Calculations on Y6ScInN8 (P2/m, no. 10) with PET-OMat-S (machine-learned potential) yield a G_VRH of 106.2 GPa, an aggregate Young's modulus Y (VRH) of 259.9 GPa, a VRH Poisson's ratio of 0.224, a longitudinal wave speed cL in a polycrystal of 7.099 km s⁻¹, a shear sound speed (polycrystalline) of 4.234 km s⁻¹ and a Debye temperature (elastic) of 577.4 K. With HSE06, we obtain for Pr2Fe2O3Se2 (I4/mmm) (-1.5% biaxial strain in the (001) plane) a magnetic moment per atom of 1.33 μ_B/atom. Calculations on Li2HgGeS2Se2 (Fmm2, no. 42) ((001) in-plane biaxial strain of -2%) with GLLB-SC yield an electron effective mass m* of 0.21 m₀. Calculations on YMnC2 (Cmcm, no. 63) (↑↓↑↓ spin order) with PBEsol yield a D(E) averaged from about 0.4 eV below to about 0.4 eV above EF of 0.541 states/eV per atom, a maximum atom-resolved spin moment of 1.003 Bohr magnetons and a ΔE vs. the calculation with initially parallel spins of 48.64 meV per Mn atom. With r²SCAN+rVV10, we obtain for SnAs4Se7 (P-3m1) (+2.4% uniaxial strain along [11-20]) an a of 3.845 angstrom, a unit-cell parameter c of 21.94 angstrom, a volumetric mass density of 5.657 g/cm³, a ⟨dNN⟩ of 2.691 angstrom, a shortest As–X distance (X in the first shell) of 2.595 angstrom and a longest As–neighbour distance in the first coordination sphere of 2.861 angstrom. Calculations on Zr3AlS (Cmcm, no. 63) with r²SCAN+SOC yield a V/N of 20.2 Å3/atom. Calculations on TaRhNiZn (I-4m2, no. 119) with r2SCAN yield a volumetric mass density of 12.34 g/cm³, a ⟨dNN⟩ of 2.659 angstrom, an a of 3.890 angstrom, a unit-cell parameter c of 7.253 angstrom and a Ni-site bond length averaged over the 12 nearest neighbours of 2.690 angstrom. Calculations on MgGeP2 (I-42d) (at 1.5 GPa) with OFR2 yield a computed bandgap of 1.46 eV. Experimentally, MgGeP2 (sphalerite, F-43m) at ambient pressure has a band gap of 2.0 eV.